According to r2SCAN+SOC, the (010) face of In2Pd in Fddd, #70 (4.9 Å film) has a density of states within about 0.2 eV of the Fermi level of 0.545 states/eV per atom.
According to MS1, the (110) face of WV2HfN2 in P4mm, #99 (4.3 Å film) has a density of states within about 0.2 eV of the Fermi level of 0.882 states/eV per atom.
According to r²SCAN, the (110) face of AuPd3Cr in C2/c, #15 (8.6 Å film) (remark: not the ground state) has a density of states within about 0.2 eV of the Fermi level of 0.853 states/eV per atom, a spin polarisation near the Fermi level of 60.61 % and a largest spin moment on one atom of 3.751 μB.
According to WC, the (001) face of YMgGe in I4/mmm, #139 (22.7 Å film) has a density of states within about 0.2 eV of the Fermi level of 0.293 states/eV per atom.
At the HSE03 level, the (10-11) face of Co6Nb2Ta5 in R-3m, #166 (12.6 Å film) shows a density of states within about 0.2 eV of the Fermi level of 0.855 states/eV per atom.
According to WC, the (101) surface of Ba2Sr4Bi3O2 in I4/mmm (9.9 Å film) has a density of states within about 0.2 eV of the Fermi level of 0.699 states/eV per atom.
According to r²SCAN, the (10-10) face of MoTiC2 in R-3m, #166 (4.4 Å film) has a density of states within about 0.2 eV of the Fermi level of 0.446 states/eV per atom.
According to WC, ordered Ba0.5Ca0.5 in P4/nmm, #129 has a density of states within about 0.2 eV of the Fermi level of 1.218 states/eV per atom and a mean Fermi velocity of 2.127 10⁵ m/s.
At the HSE06 level, the (100) face of MoTiNb2C4 in I-4m2, #119 (6.6 Å film) shows a density of states within about 0.2 eV of the Fermi level of 0.387 states/eV per atom.
At the HSE06 level, a (100) slab of PdTi (about 11 Å thick, with Pt for the outermost Pd) shows a density of states within about 0.2 eV of the Fermi level of 0.659 states/eV per atom.
At the HSE06 level, the (11-20) face of SnZr4C2Sb in P-6m2, #187 (6.7 Å film) shows a density of states within about 0.2 eV of the Fermi level of 0.448 states/eV per atom.
According to HSEsol, the (10-10) surface of Mn6Ge2P in P-62m (10.9 Å film) has a density of states within about 0.2 eV of the Fermi level of 0.449 states/eV per atom, a spin polarisation near the Fermi level of -30.47 % and a largest spin moment on one atom of 4.010 μB.